DFT results

With GGA-PBEsol, we obtain for S1 Se3 Tl3 V1 (No. 160) a density ρ of 7.064 g cm⁻³, a mean nearest-neighbour distance of 2.512 Å, an a-axis lattice constant of 10.85 Å, a c-axis lattice parameter of 6.455 Å, an average distance between each Se atom and its closest neighbour of 2.280 Å and an average distance between each S atom and its closest neighbour of 2.132 Å. As measured, Rh (Fm-3m) has a = 3.796 Å (fcc, 293 K) and a density of 12.41 g/cm³ (wrought metal). Calculations on fcc rhodium with GGA-PBEsol yield an a-axis lattice constant of 3.780 Å, a density ρ of 12.65 g cm⁻³, a mean nearest-neighbour distance of 2.673 Å and a smallest interatomic separation of 2.673 Å. Experimentally, bulk BeO (P63mc) has a band gap of 10.59 eV (ground-state structure, not zinc-blende). Calculations on the (11-20) surface of wurtzite BeO (P63mc) (13.5 Å film) with PW91 yield a calculated minimum direct band gap of 6.031 eV. In the lab, Mn (I-43m) shows a work function of 4.1 eV (photoelectric). Calculations on the (111) surface plane of manganese (Mn) (No. 225) (d_slab = 14.2 Å) with RPBE (remark: doubtful) yield a work function φ of 4.70 eV. Calculations on P substituting for Se (next to 3 Ti) in a sheet of TaTi2Se6 (16.7% P) with GGA-PBEsol yield a D(E) averaged from about 0.4 eV below to about 0.4 eV above E_F of 0.313 states/eV per atom. Calculations on a neutral S-on-Ge antisite in a sheet of GeS (32-atom cell) with HSE06@PBE yield a calculated largest eigenvalue gap in the neighborhood of the Fermi level of 2.319 eV and a calculated HOMO-LUMO gap of 2.319 eV. In the lab, TaC (phase not stated) shows a mean surface energy of 1.29 J/m² (1373 K). Calculations on the (001) B1 tantalum carbide surface (d_slab = 13.3 Å) with GGA-PBEsol yield a surface formation energy of 1.73 J m⁻². With PET-MAD-S 1.6+D3(BJ) (machine-learned potential), we obtain for Ga3 S1 Se2 (No. 8) a B_0 of 34 GPa. Calculations on the (010) surface of CoFe (Cmmm) (4.0 Å film) with MEAM (force field) yield a surface formation energy of 2.25 J m⁻². Calculations on the Hf_i^0 defect in hafnium oxide (HfO2) (No. 137) (biaxial ε_∥ = +2.25% on (001), 24 atoms/cell) with LDA yield a maximum change in position of a host atom of 0.195 Å. With GGA-PBE, we obtain for the Zr_Ca defect in Ca1 Cu4 Li1 (No. 65) (+0.5% biaxial strain in the (100) plane ({11-20} of the parent hexagonal lattice), 16.7% Zr doping) a D(E) averaged from about 0.4 eV below to about 0.4 eV above E_F of 0.458 states/eV per atom. With GGA-PBE, we obtain for the (100) Al1 As1 Cr2 surface (No. 4) (d_slab = 4.7 Å) a net magnetic moment μ of 0.00 μ_B/atom.